Calculated properties

* Sr3GeO5 in I4cm: r2SCAN meta-GGA mean Sr Bader volume 16.5 Å³, mean Ge Bader volume 7.7 Å³, mean O Bader volume 15.2 Å³
* Fe3AlC in R-3m: r2SCAN meta-GGA mean Fe Bader volume 12.3 Å³, mean Al Bader volume 9.8 Å³, mean C Bader volume 8.8 Å³
* C11H9Cl2NO2 in P-1: r²SCAN+rVV10 mean C Bader volume 9.6 Å³, mean H Bader volume 6.2 Å³, mean O Bader volume 15.1 Å³, mean N Bader volume 14.1 Å³, mean Cl Bader volume 29.6 Å³
* Ir3PtCu2B3 in Amm2: r2SCAN meta-GGA mean Ir Bader volume 15.4 Å³, mean Pt Bader volume 15.9 Å³, mean Cu Bader volume 10.9 Å³, mean B Bader volume 6.1 Å³
* KEuHgBi in F-43m: r²SCAN+rVV10 mean K Bader volume 19.6 Å³, mean Eu Bader volume 24.1 Å³, mean Hg Bader volume 36.3 Å³, mean Bi Bader volume 48.5 Å³
* RbAcSn2Cl8 in P-1: r²SCAN+rVV10 mean Rb Bader volume 27.1 Å³, mean Ac Bader volume 24.5 Å³, mean Sn Bader volume 24.4 Å³, mean Cl Bader volume 29.7 Å³
* Ba2Pt4Ga3Sb in P-4m2: r2SCAN meta-GGA mean Ba Bader volume 24.0 Å³, mean Pt Bader volume 25.5 Å³, mean Ga Bader volume 15.3 Å³, mean Sb Bader volume 21.8 Å³
* La2Au4ZnBi in P-3m1: r2SCAN meta-GGA mean La Bader volume 21.8 Å³, mean Au Bader volume 25.5 Å³, mean Zn Bader volume 17.6 Å³, mean Bi Bader volume 29.1 Å³
* K2Sc2UTe6 in C2/m: r²SCAN+rVV10 mean K Bader volume 22.9 Å³, mean Sc Bader volume 12.0 Å³, mean U Bader volume 22.6 Å³, mean Te Bader volume 48.6 Å³
* C5H4BrNO3 in Pna2_1: r²SCAN+rVV10 mean C Bader volume 9.3 Å³, mean H Bader volume 5.5 Å³, mean O Bader volume 15.0 Å³, mean N Bader volume 7.1 Å³, mean Br Bader volume 34.3 Å³
* La6RhSe5 in C2/m: r²SCAN+rVV10 mean La Bader volume 23.2 Å³, mean Rh Bader volume 33.6 Å³, mean Se Bader volume 32.7 Å³
* LaYGa3 in Cmcm: r2SCAN meta-GGA mean La Bader volume 23.9 Å³, mean Y Bader volume 18.3 Å³, mean Ga Bader volume 25.9 Å³
* Sr2NiAuIn4 in Amm2: r2SCAN meta-GGA mean Sr Bader volume 20.2 Å³, mean Ni Bader volume 19.4 Å³, mean Au Bader volume 28.3 Å³, mean In Bader volume 27.6 Å³
* Ce2NiB10 in Pbam: r2SCAN meta-GGA mean Ce Bader volume 17.7 Å³, mean Ni Bader volume 10.9 Å³, mean B Bader volume 8.4 Å³
* CsSr(N3)3 in C2/c: r2SCAN meta-GGA mean Cs Bader volume 35.4 Å³, mean Sr Bader volume 17.6 Å³, mean N Bader volume 14.3 Å³
* Eu2Si5N8 in Pmn2_1: r2SCAN meta-GGA mean Eu Bader volume 19.1 Å³, mean Si Bader volume 3.2 Å³, mean N Bader volume 15.9 Å³